Simulation summary

Formula, Symmetry, System, Functional, Remark, C_Q(⁹¹Zr) [MHz]
monoclinic ZrO2, "P21/c, No. 14", "scandium-hydrogen pair (Sc_Zr–H_i), charge -1, spin 1/2, about C1 symmetry, nucleus: Zr with 7 O at 2.13 to 2.26 Å, with the most spin", PBEsol on HSE06 geometries, not checked against measurements; this charge is never the stable one, -27.8